First-principles data

| crystal | symmetry | system | method | net magnetic moment [μB per atom] |
|---|---|---|---|---|
| rhombohedral Bi2MnSe2Te2 | R3m | free-standing 2D crystal, 2-layer slab | rev-vdW-DF2 | 0.7 |
| CoPd | R-3m | (11-20) surface, 9.2 Å film | DFT-LDA | 1.1 |
| rhombohedral AlCo | R-3m | - | DFT (PBE) | 0.3 |
| rhombohedral FeCo(10-10) surface | R-3m | film 3.6 angstroms in thickness | DFT (PBE) | 2.3 |